Simulation summary

formula & method & remark & formation energy relative to CH4(g) and H2(g) [eV] \\
\hline
CH3C adsorbed on Ru(10-15) & r2SCAN+rVV10//rev-vdW-DF2 & the same calculation in rev-vdW-DF2 missed its lab check & 1.02 \\